Computed values

Rb2KAu3Sb2 (space group R-3m)
functional: r2SCAN+rVV10
E_form: -0.49 eV atom⁻¹

Sc4Rh5Cu (space group P4/mmm)
functional: r²SCAN
E_form: -0.86 eV atom⁻¹

La5Ni2Sb (space group I4/mcm)
functional: r²SCAN
E_form: -0.52 eV atom⁻¹

CaYAg6 (space group C2/m)
functional: r²SCAN
E_form: -0.19 eV atom⁻¹

Sr6SbAs2I3 (space group C2/m)
functional: r2SCAN+rVV10
E_form: -1.66 eV atom⁻¹

Li8Mn2Pa2O11 (space group P1)
functional: r2SCAN+U
E_form: -2.61 eV atom⁻¹

La3AgGa (space group Cmcm)
functional: r²SCAN
E_form: -0.36 eV atom⁻¹

MoSi (space group Pnma)
functional: r²SCAN
E_form: -0.34 eV atom⁻¹

Mn2Fe5Al (space group I4/mmm)
functional: r²SCAN
E_form: -0.04 eV atom⁻¹

Co4InSn6 (space group I-42m)
functional: r²SCAN
E_form: 0.09 eV atom⁻¹

Hf2Ni2Ga (space group Cmmm)
functional: r²SCAN
E_form: -0.54 eV atom⁻¹

La2Co3Ni (space group R-3m)
functional: r²SCAN
E_form: -0.05 eV atom⁻¹